Computed values

## TaNb<sub>5</sub>C<sub>3</sub> (#146), Ta<sub>i</sub><sup>×</sup> center, 36-atom simulation cell
HSEsol results
remark: doubtful: the average over energy may be far from the value at the Fermi level itself, and can even change the other way
density of states within about 0.4 eV of the Fermi energy: 0.304 states/eV per atom